ruthenium nickel aluminum germanide Ru4NiAl3Ge2 (space group No. 12) | PET-OMat-S (machine-learned potential) | arithmetic mean of the Voigt and Reuss shear moduli: 94.38 GPa | Young's modulus (Voigt–Reuss–Hill average): 243.6 GPa | highest phonon frequency at q = 0 for the cell used in the calculation: 350.1 cm-1 | enthalpy of mixing ΔH_mix from the C2/m end members Ru4NiGe5 and Ru4NiAl5: -59.25 meV/atom | Voigt-Reuss-Hill Poisson ratio ν_VRH: 0.291 | speed of sound (longitudinal, polycrystalline): 6.114 km/s
hafnium zirconium titanium germanide Hf3ZrTi4Ge4 (space group No. 38) | PET-OMat-S (machine-learned potential) | B0: 128 GPa
gold tin antimonide Au2Sn2Sb (space group No. 36) | r2SCAN meta-GGA | enthalpy of formation: 0.0 eV/atom
lanthanum copper cobalt phosphide LaCuCoP2 (space group No. 119), (100) facet, slab thickness = 7.9 Å | HSE06 hybrid DFT | D(E) averaged from about 0.2 eV below to about 0.2 eV above EF: 0.324 states/eV per atom